layered hexagonal (held flat) GaN with Sc on 29.2% of the cation sites (stress-free, one quasi-random Ga34Sc14N48 cell) was studied in HSE06 on r2SCAN+rVV10 geometries (remark: this method missed its lab check), where its calculated VBM–CBM gap (counting any defect levels) equals 2.9 eV.

Co-site Ti in fluorite-type CoSi2 was studied in DFT (PBEsol) (remark: not checked against measurements), where its ΔEf at a hydrostatic volume change ΔV/V0 = -1.5% equals 186 meV, its ΔEf at a hydrostatic volume change ΔV/V0 = +1.5% equals -184 meV, its E_f(ε) − E_f(0) for biaxial strain ε = -2% in the (001) plane, most favorable orientation equals -69 meV, its E_f(ε) − E_f(0) for biaxial strain ε = +2% in the (001) plane, most favorable orientation equals -689 meV, its formation enthalpy change with uniaxial loading along [100] to -1% strain, for the preferred defect orientation equals -135 meV and its formation enthalpy change with uniaxial loading along [100] to +1% strain, for the preferred defect orientation equals -110 meV.

Within PBEsol on rescaled r2SCAN geometries, a suspended (110)-oriented film, 1.41 nm in thickness, of Nb [#229] (6 atomic layers) (remark: not checked against measurements) is found to have an excess energy with respect to bulk at 0 K of 0.365 eV atom⁻¹ and an effective surface energy γ_eff at 0 K (excess energy per nominal area) of 2.30 J/m².

Within HSE06 hybrid DFT, Zn-site Ta in zinc indium gallium oxide ZnInGaO4 [#160] (remark: this charge state isn't settled) is found to have a distance between Ta and its nearest neighbor O in the +3 charge state of 1.87 Å and a Ta off-site displacement, q = +3 of 0.04 Å.

Within HSE06 hybrid DFT, Hf-site Tc in monoclinic HfO2 [#14] (net spin 2 μB at charge +1 and 3 μB at charge 0) (remark: the host also self-traps holes; such energies were too low in their lab check) is found to have a vertical PL energy, valence band hole captured by the defect at q = 0 of 0.60 eV and a vertical excitation energy from the VBM to the defect level, initial charge state +1 of 3.50 eV.

Within transition-state theory on rev-vdW-DF2//r2SCAN+rVV10, the reaction [C4H9S]* + MoCl5 → Cl* + [C4H9S]MoCl4 at a full inhibitor layer of butanethiol (bound by BuSH + OH* → C4H9S* + H2O; 3.1 per nm²) on amorphous Ta2O5 with 4.7 OH per nm² (1.27 nm² cell, gas at 10 Pa) (remark: not checked against measurements; a higher saddle may lie on the way; from a constrained structure, not a true saddle; in the adsorbed product the ligand only bridges to the surface; one patch of a glass that a learned potential made; other bonds change too; the products lie above the transition state; the separated products may be too high; the slab has a lower form; with estimated vibrations) is found to have a common logarithm of the net per-site reaction rate in s⁻¹ at 250 °C, competition from other reactions ignored of 4.1, a common logarithm of the net per-site reaction rate in s⁻¹ at 400 °C, competition from other reactions ignored of 4.1 and a common logarithm of the net per-site reaction rate in s⁻¹ at 550 °C, competition from other reactions ignored of 4.0.

Within ωB97M-V//ωB97X-D3(BJ), the gas-phase dissociation Rh(acac)(C4H6)⁺ → Rh(C4H6)⁺ + acac (acac: acetylacetonato, ligand: butadiene) (remark: not checked against measurements) is found to have a 0 K dissociation energy of 3.28 eV.

An F atom (in F5W; bonded to W; F-W 1.89 Å) of reacted WF6 (split into F5W (on Si) and F (on Si)) on bare NiSi (010) substrate (Pnma axes, b < a, c) (coverage 0.89 per nm²) was studied in r2SCAN on r2SCAN+rVV10 geometries (remark: the thin slab distorts; the surface is metastable, as it has a lower form; other products may be lower), where its ground-state partial charge on F from Bader analysis equals -0.66 e, its final-state Bader charge of F, including the core-hole charge equals -0.02 e and its Bader electron gain ΔN of the adsorbate in response to core ionization (overestimates the transferred charge) equals 0.68.

An O atom (bonded to 2 In and 1 Ga at 1.87 to 2.12 Å) (the lower in coupling of 2 such) in amorphous In-Ga oxide (In:Ga = 3:1) (defect-free, quenched sample 1) was studied in r2SCAN with semicore states (remark: such values missed their lab check; a learned potential made the glass), where its C_Q(¹⁷O) equals 3.83 MHz.

a free-standing (111) slab of polar orthorhombic (Pca21) Hf0.5Zr0.5O2 with 5 cation layers (polar axis c, Hf and Zr in alternate planes, with 6 H2O taken up on each face per 45 Å² cell) was studied in r2SCAN on r2SCAN+rVV10 geometries (remark: not checked against measurements), where its bulk energy of the parent phase with respect to monoclinic P21/c bulk equals 54.6 meV per cation.

Within DD-r2SCAN, Si-site As in beta-Si3N4 (in its lowest form at each charge) (remark: not checked against measurements) is found to have an algebraically smallest eigenvalue of Pij, the elastic dipole tensor, in the -3 charge state with EF at the valence-band edge (positive if the crystal expands) of 9.5 eV, an intermediate principal double-force moment of the defect (elastic dipole, positive = expansive), charge -3, Fermi level at the top of the valence band of 15.8 eV and a most positive principal value of the elastic dipole tensor for charge state -3, Fermi level pinned at the VBM (positive for an expansive defect) of 21.4 eV.

the gas-phase dissociative ionization e⁻ + ZrBr → Zr⁺ + Br + 2 e⁻ was studied in CCSD(T)//ωB97X-D3(BJ) (remark: not checked against measurements; includes a large, rough spin-orbit shift; a ground state's spin is unsure; an atom's spin-orbit lowering may be too small), where its thermodynamic threshold energy at 0 K equals 10.45 eV.